[r2SCAN+U] CuTa2O6 [C2/m]: density = 8.17 g cm⁻³, formation energy with respect to competing phases = 111 meV/atom
[r2SCAN meta-GGA] barium iron nitride (BaFe2N2) [Pmmn, orthorhombic]: density = 5.88 g cm⁻³, crystal binding energy relative to isolated atoms = 4.51 eV/atom, D(EF) = 0.341 per eV per atom